{"formula": "Cd2Zn3S2Te3", "sg": "R3m", "case": "at 0.5 GPa", "xc": "LDA", "average volume per atom [Å³ per atom]": 25.3}
{"formula": "triclinic AlGaNP", "sg": "P1", "case": "uniaxially strained by +2.25% along [100]", "xc": "r2SCAN", "remark": "without LO-TO splitting", "highest Γ-point phonon frequency [1/cm]": 672}